Simulation summary

Q: What does r2SCAN with semicore states give for the 96 O atoms in amorphous phase of InGaZnO₄ (3 K/ps quench) (sample 1, generated by quenching, no defect introduced) (remark: such values missed their lab check; a learned potential made the glass)?
A: The average absolute nuclear quadrupole coupling constant C_Q of ¹⁷O across all sites is 3.65 MHz, the ⟨abs(C_Q)⟩ of ¹⁷O over the 46 sites with 3 metal–O bonds each is 4.75 MHz and the ⟨abs(C_Q)⟩ of ¹⁷O over the 50 sites with 4 metal–O bonds each is 2.63 MHz.

Task: estimate the LAK on r2SCAN geometries result for the 99 O atoms in a-InGaZnO (In:Ga:Zn = 2:1:1) (sample 1, generated by quenching, no defect introduced) (remark: such values missed their lab check; a learned potential made the glass).
Answer: average absolute nuclear quadrupole coupling constant C_Q of ¹⁷O across all sites 3.32 MHz, ⟨abs(C_Q)⟩ of ¹⁷O over the 51 sites with 3 metal–O bonds each 4.13 MHz and ⟨abs(C_Q)⟩ of ¹⁷O over the 48 sites with 4 metal–O bonds each 2.46 MHz

Q: What does r²SCAN give for the 96 O atoms in a-InGaZnO (In:Ga:Zn = 3:1:2) (sample 3, generated by quenching, no defect introduced) (remark: such values missed their lab check; a learned potential made the glass)?
A: The average absolute nuclear quadrupole coupling constant C_Q of ¹⁷O across all sites is 3.20 MHz, the ⟨abs(C_Q)⟩ of ¹⁷O over the 36 sites with 3 metal–O bonds each is 4.52 MHz and the ⟨abs(C_Q)⟩ of ¹⁷O over the 60 sites with 4 metal–O bonds each is 2.41 MHz.

Task: estimate the LAK on r2SCAN geometries result for the 90 O atoms in amorphous In-Ga-Zn oxide (In:Ga:Zn = 1:1:2) (defect-free, quenched sample 6) (remark: such values missed their lab check; a learned potential made the glass).
Answer: average absolute nuclear quadrupole coupling constant C_Q of ¹⁷O across all sites 3.31 MHz, ⟨abs(C_Q)⟩ of ¹⁷O over the 35 sites with 3 metal–O bonds each 4.71 MHz and ⟨abs(C_Q)⟩ of ¹⁷O over the 54 sites with 4 metal–O bonds each 2.41 MHz